{"formula": "shorted FeCAP made of (001)-oriented Pca21 Hf0.5Zr0.5O2 and W(110) electrodes", "case": "8 cation planes thick, ordered alloy, bcc W strained to fit the film, abrupt single-domain model, polarization counted from cubic fluorite, with Ta in place of all the outermost cations and 1/2 O added for each outermost cation at its top interface, polarized toward the top interface", "xc": "r²SCAN+rVV10", "remark": "not checked against measurements", "out-of-plane electric field in the film (negative if it opposes the polarization) [MV/cm]": -1.1}
{"formula": "amorphous indium gallium zinc oxide with an atomic ratio of In:Ga:Zn = 3:1:1", "case": "O atom (bonded to 2 In and 2 Zn; 2.85 Å from the defect) at an O vacancy (charge 0; the missing O was bonded to 1 In and 2 Ga; nearest metals In at 1.5 Å, Ga at 1.6 Å, Ga at 2.4 Å, Zn at 2.7 Å and In at 3.4 Å)", "xc": "r²SCAN", "remark": "such values missed their lab check; a learned potential made the glass", "quadrupole coupling C_Q of ¹⁷O [MHz]": 2.81, "field-gradient asymmetry η": 0.85}
{"formula": "reaction Ni(iPr-amd)2* → Ni(CH3CH(CH3)NC(CH3)NC(CH3)CH3)(iPr-amd)* + H* on Al-terminated Ni2Al3(10-11)", "case": "iPr-amd: N,N'-diisopropylacetamidinate", "xc": "RPBE//rev-vdW-DF2", "remark": "the barrier may be far too high, as the path may not begin at the reactant's lowest pose", "activation barrier from the adsorbed reactant [eV]": 1.53, "energy of the transition state relative to the gas-phase reactant [eV]": -0.55}
{"formula": "amorphous InGaZnO4 cooled from the melt at 3 K/ps", "case": "Ga atom (with a share of the trapped electrons; neighbours O at 1.87, 1.90 and 1.91 Å; nearest metal Ga at 2.54 Å; 1.59 Å from the defect) at an O vacancy with one H 2.2 Å away (charge -1; as H on metal; the missing O was bonded to 2 Ga and 1 Zn; the metals nearest to the vacant site are Ga at 1.6 Å, Ga at 1.6 Å, Zn at 2.1 Å, Ga at 3.2 Å and Zn at 3.4 Å)", "xc": "LAK ΔSCF on r²SCAN geometries", "remark": "not checked against measurements; a learned potential made the glass; metals trap two of the electrons, and in HSE06 such forms are almost never as stable as charge +1; without the cell's charged background, about 0.2 eV higher per unit of positive charge", "core-level Ga 2p binding-energy shift (relative to its element's mean in the defect-free film) [eV]": -0.33}
{"formula": "4H-silicon carbide", "case": "Ir dopant on a Si site, 4H, q = -1, S = 1, Si(h) site, approx. Cs symmetry", "xc": "HSE06", "remark": "the ground state is unsure", "net spin on all the C atoms [electrons]": 0.75, "net spin on all the Ir atoms [electrons]": 0.84, "net spin on all the Si atoms [electrons]": 0.41}
{"formula": "layered hexagonal polymorph of Al0.67Sc0.33N (kept unbuckled) containing 4.17% zinc in its cation sublattice and 4.17% oxygen in its anion sublattice", "case": "fully relaxed Al30Sc16Zn2N46O2 supercell, one special quasi-random structure", "xc": "PBEsol", "remark": "not checked against measurements", "energy relative to the wurtzite phase [meV per formula unit]": 51.3}
{"formula": "F migration (inward) at PtSi(011) (Si termination)", "case": "lattice parameters b < a < c, 1.3 F atoms per nm², most stable surface site → most stable site 0–2.37 Å deep", "xc": "BEEF-vdW on rescaled rev-vdW-DF2 geometries", "remark": "not checked against measurements; the saddle leads to a state with a displaced host atom", "overall barrier (without zero-point energy) [eV]": 4.39}
{"formula": "YCoGe2", "sg": "Cmcm", "case": "(101) top surface, current in that plane and perpendicular to [10-1], single crystal with fully diffuse surfaces", "xc": "r²SCAN + a Boltzmann size-effect model", "remark": "not checked against measurements; its bulk resistivity comes from a calculation that missed its lab check", "thin-film resistivity at 295 K (5 nm thick) [μΩ cm]": 110, "thin-film resistivity at 295 K (10 nm thick) [μΩ cm]": 83.1, "thin-film resistivity at 295 K (20 nm thick) [μΩ cm]": 69.8}
{"formula": "Ni3Al", "sg": "Pm-3m", "case": "He trapped at a vacancy of Al, He next to 12 Ni, including the vacancy's formation, He taken from He gas, removed Al referred to the pure element", "xc": "PBEsol on rescaled r²SCAN geometries", "remark": "not checked against measurements; run without spin, though r2SCAN would give the crystal moments", "solution energy (without zero-point energy) [eV]": 5.53, "solution energy (with zero-point energy from r2SCAN) [eV]": 5.61}
{"formula": "amorphous indium gallium zinc oxide with an atomic ratio of In:Ga:Zn = 1:1:2", "case": "Zn atom (neighbours O at 1.99, 2.03, 2.03 and 2.05 Å; H at 2.02 Å; nearest metal Zn at 2.87 Å; 2.02 Å from the defect) at an O vacancy holding one H (charge 0; as H on metal; the missing O was bonded to 1 In, 1 Ga and 2 Zn; nearest metals In at 1.6 Å, Zn at 2.3 Å, Zn at 2.4 Å, Ga at 2.4 Å and Ga at 3.5 Å)", "xc": "LAK on r²SCAN geometries", "remark": "a learned potential made the glass; this form is never the stable one in HSE06", "net s spin on the atom (in its PAW sphere) [electrons]": 0.003, "net p spin on the atom (in its PAW sphere) [electrons]": 0.003, "net d spin on the atom (in its PAW sphere) [electrons]": 0.005}
{"formula": "V_Al near the Al2O3/Al0.25Ga0.75N(0001) interface", "case": "0.8 Å into Al0.25Ga0.75N from interface 1, Ga-polarity (0001) face of Al0.25Ga0.75N touching Al2O3, 3 bonds to N and 1 to O", "xc": "HSE06", "remark": "one site in one model; shallow levels aren't counted; the defect moves or rebonds away from this site; includes a wider rearrangement of the stack", "stable charge with the Fermi level at the VBM of Al0.25Ga0.75N [e]": 4, "stable charge with the Fermi level at the CBM of Al0.25Ga0.75N [e]": -3}
{"formula": "Ir(CH2CHCH2)(CO)3 adsorbed on Ir(100)", "xc": "rev-vdW-DF2", "remark": "this method missed its lab check on binding energies", "harmonic free energy of adsorption at 10 Pa (200 °C) [eV]": -3.56, "harmonic free energy of adsorption at 10 Pa (300 °C) [eV]": -3.23, "harmonic free energy of adsorption at 10 Pa (400 °C) [eV]": -2.91}